compound	symmetry	system	method	result	observed
Ru$_{2}$ZnSn	#123	-	DFT-r2SCAN	volumetric mass density 10.73 g/cm^3; avg. NN distance r$_{NN}$ 2.671 angstrom; lattice constant a 3.139 angstrom; unit-cell edge length c 6.066 angstrom; avg. distance from Sn to its 8 NNs 2.725 angstrom	-
wurtzite AlN	P63mc	-	DFT-PBEsol	volumetric mass density 3.253 g/cm^3; avg. NN distance r$_{NN}$ 1.891 angstrom; lattice constant a 3.114 angstrom; unit-cell edge length c 4.984 angstrom; avg. distance from Al to its 4 NNs 1.894 angstrom	density 3.26 g/cm³ (2H), a = 3.11, c = 4.98 Å (wurtzite, 300 K)
TaMoS$_{4}$	#8	-	r²SCAN+D3(BJ)	volumetric mass density 6.057 g/cm^3; avg. NN distance r$_{NN}$ 2.422 angstrom; lattice constant a 12.22 angstrom; b lattice parameter 3.256 angstrom; unit-cell edge length c 5.652 angstrom; angle β between the conventional lattice vectors a and c 98.99 degrees	-
MoGeSi	Cmcm	-	DFT (LDA)	volumetric mass density 7.849 g/cm^3; avg. NN distance r$_{NN}$ 2.608 angstrom; lattice constant a 4.573 angstrom; b lattice parameter 7.962 angstrom; unit-cell edge length c 4.570 angstrom; avg. distance from Mo to its 10 NNs 2.640 angstrom	-
Cu$_{6}$GaSn	#164	periodic 2/2 multilayer	DFT-PBE	volumetric mass density 8.606 g/cm^3; avg. NN distance r$_{NN}$ 2.609 angstrom; lattice constant a 5.403 angstrom; unit-cell edge length c 8.696 angstrom; avg. distance from Sn to its 12 NNs 2.728 angstrom; avg. distance from Ga to its 12 NNs 2.676 angstrom	-
CdZnSSe	#156	-	DFT-r2SCAN	volumetric mass density 4.982 g/cm^3; avg. NN distance r$_{NN}$ 2.417 angstrom; lattice constant a 4.074 angstrom; unit-cell edge length c 6.696 angstrom; avg. distance from Cd to its 4 NNs 2.558 angstrom	-
CsSnIClBr	#47	periodic 1/1 multilayer	DFT-r2SCAN	volumetric mass density 4.003 g/cm^3; avg. NN distance r$_{NN}$ 3.135 angstrom; lattice constant a 5.555 angstrom; b lattice parameter 5.883 angstrom; unit-cell edge length c 6.268 angstrom; avg. distance from I to its 2 NNs 3.134 angstrom	-
MoWS$_{3}$Se	#156	periodic 2/2 multilayer	PBE+D3(BJ)	volumetric mass density 7.028 g/cm^3; avg. NN distance r$_{NN}$ 2.426 angstrom; lattice constant a 3.182 angstrom; unit-cell edge length c 24.52 angstrom; avg. distance from Mo to its 6 NNs 2.432 angstrom; avg. distance from W to its 6 NNs 2.440 angstrom	-
YAl2SiGe	P3m1	1 + 1 superlattice	DFT-PBEsol	volumetric mass density 4.052 g/cm^3; avg. NN distance r$_{NN}$ 2.591 angstrom; lattice constant a 4.202 angstrom; unit-cell edge length c 6.528 angstrom; avg. distance from Ge to its 4 NNs 2.531 angstrom; avg. distance from Si to its 4 NNs 2.501 angstrom	-
In$_{4}$AlGaAs$_{4}$Sb$_{2}$	#156	periodic 1/1 multilayer	DFT-PBEsol	volumetric mass density 5.357 g/cm^3; avg. NN distance r$_{NN}$ 2.577 angstrom; lattice constant a 4.319 angstrom; unit-cell edge length c 21.10 angstrom; avg. distance from Al to its 4 NNs 2.601 angstrom; avg. distance from Ga to its 4 NNs 2.599 angstrom	-
GdScO$_{3}$	#156	periodic 3/3 multilayer	DFT-PBE	volumetric mass density 6.468 g/cm^3; avg. NN distance r$_{NN}$ 2.213 angstrom; lattice constant a 3.586 angstrom; unit-cell edge length c 17.30 angstrom; avg. distance from Gd to its 7 NNs 2.390 angstrom; avg. distance from Sc to its 7 NNs 2.278 angstrom	GdScO3 (perovskite, Pnma): density 6.638 g/cm³ (from unit-cell volume)
Zr2S2TeSe	P3m1	-	PBE+D3(BJ)	volumetric mass density 5.237 g/cm^3; avg. NN distance r$_{NN}$ 2.628 angstrom; lattice constant a 3.706 angstrom; avg. distance from Zr to its 3 NNs 2.544 angstrom	-
InGaAl2P4	Pm	m/n superlattice, m = 2, n = 2	DFT-PBEsol	volumetric mass density 3.498 g/cm^3; avg. NN distance r$_{NN}$ 2.380 angstrom; lattice constant a 6.788 angstrom; b lattice parameter 3.923 angstrom; unit-cell edge length c 12.92 angstrom; angle β between the conventional lattice vectors a and c 90.08 degrees	-
ZrSnSi$_{4}$C$_{2}$Ge$_{4}$	#25	periodic 1/1 multilayer	DFT-PBEsol	volumetric mass density 4.704 g/cm^3; avg. NN distance r$_{NN}$ 2.187 angstrom; lattice constant a 3.290 angstrom; b lattice parameter 3.897 angstrom; unit-cell edge length c 17.54 angstrom; avg. distance from Sn to its 2 NNs 2.255 angstrom	-
CoPdNi$_{2}$Ge$_{2}$Si$_{2}$	#25	periodic 1/1 multilayer	DFT-r2SCAN	volumetric mass density 7.875 g/cm^3; avg. NN distance r$_{NN}$ 2.356 angstrom; lattice constant a 3.216 angstrom; b lattice parameter 6.590 angstrom; unit-cell edge length c 4.817 angstrom; avg. distance from Co to its 12 NNs 2.651 angstrom	-
Na$_{4}$SiGeO$_{6}$	#8	periodic 2/2 multilayer	DFT (LDA)	volumetric mass density 3.126 g/cm^3; avg. NN distance r$_{NN}$ 1.864 angstrom; lattice constant a 6.078 angstrom; b lattice parameter 10.56 angstrom; unit-cell edge length c 9.551 angstrom; angle β between the conventional lattice vectors a and c 90.01 degrees	-
Hf2Zr2CN3	C2/m	2 + 2 superlattice	DFT-r2SCAN	volumetric mass density 10.24 g/cm^3; avg. NN distance r$_{NN}$ 2.271 angstrom; lattice constant a 10.75 angstrom; b lattice parameter 3.238 angstrom; unit-cell edge length c 5.616 angstrom; angle β between the conventional lattice vectors a and c 100.1 degrees	-
CsRbBr$_{2}$	#123	periodic 4/4 multilayer	DFT-r2SCAN	volumetric mass density 4.152 g/cm^3; avg. NN distance r$_{NN}$ 3.655 angstrom; lattice constant a 4.224 angstrom; unit-cell edge length c 33.91 angstrom; avg. distance from Cs to its 8 NNs 3.706 angstrom; avg. distance from Rb to its 8 NNs 3.619 angstrom	-
MgZnSi$_{2}$N$_{4}$	#156	periodic 1/1 multilayer	DFT-PBEsol	volumetric mass density 3.932 g/cm^3; avg. NN distance r$_{NN}$ 1.782 angstrom; lattice constant a 3.065 angstrom; unit-cell edge length c 10.48 angstrom; avg. distance from Zn to its 4 NNs 1.978 angstrom; avg. distance from Mg to its 4 NNs 2.000 angstrom	-
InAlPSb	#156	-	DFT-PBE	volumetric mass density 4.332 g/cm^3; avg. NN distance r$_{NN}$ 2.516 angstrom; lattice constant a 4.300 angstrom; unit-cell edge length c 7.050 angstrom; average distance between each P atom and its closest neighbour 2.390 angstrom	-
Si2SnGe	Pmm2	2 + 2 superlattice	DFT-PBEsol	volumetric mass density 4.289 g/cm^3; avg. NN distance r$_{NN}$ 2.421 angstrom; lattice constant a 4.055 angstrom; b lattice parameter 6.695 angstrom; unit-cell edge length c 14.12 angstrom; avg. distance from Ge to its 4 NNs 2.457 angstrom	-
HfTiBC	#26	periodic 1/1 multilayer	DFT-PBEsol	volumetric mass density 9.501 g/cm^3; avg. NN distance r$_{NN}$ 2.022 angstrom; lattice constant a 2.957 angstrom; b lattice parameter 4.814 angstrom; unit-cell edge length c 6.120 angstrom; avg. distance from B to its 2 NNs 1.710 angstrom	-
Ti$_{2}$TaNbSi$_{2}$Ge$_{2}$	#25	periodic 2/2 multilayer	DFT-PBE	volumetric mass density 7.353 g/cm^3; avg. NN distance r$_{NN}$ 2.700 angstrom; lattice constant a 2.980 angstrom; b lattice parameter 16.84 angstrom; unit-cell edge length c 5.138 angstrom; avg. distance from Ta to its 12 NNs 2.854 angstrom	-
CdZnSeTe	#160	-	DFT-PBEsol	volumetric mass density 5.702 g/cm^3; avg. NN distance r$_{NN}$ 2.535 angstrom; lattice constant a 4.296 angstrom; unit-cell edge length c 21.01 angstrom; avg. distance from Cd to its 4 NNs 2.678 angstrom	-
B$_{2}$NAs	#160	-	DFT-PBE	volumetric mass density 4.620 g/cm^3; avg. NN distance r$_{NN}$ 1.726 angstrom; lattice constant a 3.033 angstrom; unit-cell edge length c 14.96 angstrom; avg. distance from As to its 4 NNs 1.979 angstrom	-
Fe$_{4}$Co$_{2}$AgAu	#47	periodic 2/2 multilayer	DFT-PBE	volumetric mass density 10.10 g/cm^3; avg. NN distance r$_{NN}$ 2.478 angstrom; lattice constant a 2.752 angstrom; b lattice parameter 3.475 angstrom; unit-cell edge length c 22.22 angstrom; avg. distance from Ag to its 12 NNs 2.753 angstrom	-
PtRuNi$_{2}$Si$_{2}$Ge$_{2}$	#1	periodic 2/2 multilayer	DFT-PBE	volumetric mass density 9.010 g/cm^3; avg. NN distance r$_{NN}$ 2.378 angstrom; lattice constant a 5.516 angstrom; b lattice parameter 6.245 angstrom; unit-cell edge length c 6.580 angstrom; avg. distance from Si to its 8 NNs 2.499 angstrom	-
Sr$_{2}$SeS	#123	periodic 3/3 multilayer	DFT-PBE	volumetric mass density 4.018 g/cm^3; avg. NN distance r$_{NN}$ 3.044 angstrom; lattice constant a 4.376 angstrom; unit-cell edge length c 18.54 angstrom; avg. distance from Se to its 6 NNs 3.115 angstrom; avg. distance from S to its 6 NNs 3.071 angstrom	-
MgScAu6	P-3m1	2 + 2 superlattice	DFT-r2SCAN	volumetric mass density 14.63 g/cm^3; avg. NN distance r$_{NN}$ 2.911 angstrom; lattice constant a 5.856 angstrom; unit-cell edge length c 9.560 angstrom; avg. distance from Sc to its 12 NNs 2.930 angstrom; avg. distance from Mg to its 12 NNs 2.921 angstrom	-
InAlNAs	Pmm2	-	DFT-PBE	volumetric mass density 5.094 g/cm^3; avg. NN distance r$_{NN}$ 2.142 angstrom; lattice constant a 3.270 angstrom; b lattice parameter 4.057 angstrom; unit-cell edge length c 5.668 angstrom; avg. distance from Al to its 2 NNs 1.895 angstrom	-
CuAgIn$_{5}$Sn	#99	periodic 1/1 multilayer	DFT-r2SCAN	volumetric mass density 7.888 g/cm^3; avg. NN distance r$_{NN}$ 2.992 angstrom; lattice constant a 3.189 angstrom; unit-cell edge length c 17.89 angstrom; avg. distance from Cu to its 12 NNs 2.946 angstrom; avg. distance from Ag to its 12 NNs 3.089 angstrom	-
Mn$_{3}$Cu$_{3}$Sn$_{2}$	#187	periodic 1/1 multilayer	DFT-PBE	volumetric mass density 8.391 g/cm^3; avg. NN distance r$_{NN}$ 2.639 angstrom; lattice constant a 5.499 angstrom; unit-cell edge length c 4.480 angstrom; avg. distance from Mn to its 12 NNs 2.737 angstrom; avg. distance from Cu to its 12 NNs 2.744 angstrom	-